{"formula": "Re₆OsIr (101̄0)", "sg": "P6̄m2", "xc": "DFT (r2SCAN)", "surface energy [J/m2]": 3.09}
{"formula": "SnMo₄Tc₂Se₈", "sg": "P1̄", "xc": "r2SCAN+rVV10", "volume [Å³/atom]": 20.6}